Calculated properties

ScGe/Si (111) contact by r2SCAN meta-GGA -> interface energy 0.64 J/m²
TaMoN/β-Ga₂O₃ (010) contact by r2SCAN meta-GGA -> interface energy -0.55 J/m²
YH₂/4H-SiC (0001̄) contact by r2SCAN meta-GGA -> interface energy 1.46 J/m²
MoIr on ZnO(0001) by r2SCAN meta-GGA -> interface energy 2.11 J/m²
NiSb2 on 3C-SiC(001) by r2SCAN meta-GGA -> interface energy 1.70 J/m²
Ti5Si3 on N-terminated diamond(111) by r2SCAN meta-GGA -> interface energy 5.06 J/m²
V₃Ir/SiGe (001) contact by r2SCAN meta-GGA -> interface energy 0.85 J/m²
ScGa₃/6H-SiC (0001̄) contact by r2SCAN meta-GGA -> interface energy 1.38 J/m²
ZrRu/BeTe (110) contact by r2SCAN meta-GGA -> interface energy 0.76 J/m²
ScIr/H-terminated diamond (110) contact by r2SCAN meta-GGA -> interface energy 0.98 J/m²
MoSi₂/α-Ga₂O₃ (0001) contact by r2SCAN meta-GGA -> interface energy 0.75 J/m²
TaC/AlGaN₂ (0001̄) contact by r2SCAN meta-GGA -> interface energy -0.51 J/m²
PdBi₂/SiGe (110) contact by r2SCAN meta-GGA -> interface energy 0.56 J/m²
NiAl/N-terminated diamond (111) contact by r2SCAN meta-GGA -> interface energy 4.81 J/m²
HfSi2 on Si(111), with segregated Te by r2SCAN meta-GGA -> interface energy 1.22 J/m²
NbIr₃/SiGe (110) contact by r2SCAN meta-GGA -> interface energy 0.55 J/m²
CuAl₂/β-Ga₂O₃ (001) contact by r2SCAN meta-GGA -> interface energy -2.64 J/m²
HfOs/F-terminated diamond (001) contact by r2SCAN meta-GGA -> interface energy -1.60 J/m²
TaIr/H-terminated diamond (111) contact by r2SCAN meta-GGA -> interface energy 1.68 J/m²
PtGe/3C-SiC (001) contact by r2SCAN meta-GGA -> interface energy 0.83 J/m²
TaB/β-Ga₂O₃ (001) contact by r2SCAN meta-GGA -> interface energy 2.21 J/m²
Ta₂Si/Si (001) contact, with segregated H by r2SCAN meta-GGA -> interface energy 1.42 J/m²
Mo2B on β-Ga2O3(-201) by r2SCAN meta-GGA -> interface energy 1.08 J/m²
TiNi3 on GaN(0001) by r2SCAN meta-GGA -> interface energy 1.86 J/m²